When a neutral Sn vacancy defect (Vac_Sn) in Ni₃InSnSe₂ (R3̄m) (28-atom host supercell) is calculated with PBEsol+DMFT, the largest lasting moment of a d shell in the paramagnet is 0.096 μB and the largest instantaneous moment of a d shell is 0.987 μB.
When a Hf atom occupying a Sc lattice site (Hf_Sc) in MgScCrS₄ (Imma) (site fraction 1/4) is calculated with PBEsol+DMFT, the largest lasting moment of a d shell in the paramagnet is 3.331 μB and the largest instantaneous moment of a d shell is 3.512 μB.